{"formula": "Sn3GaCuMgAs6", "sg": "P2_1", "case": "element: Sn", "xc": "r2SCAN+rVV10, calibrated", "δ_IS(¹¹⁹Sn) [mm/s]": 1.99}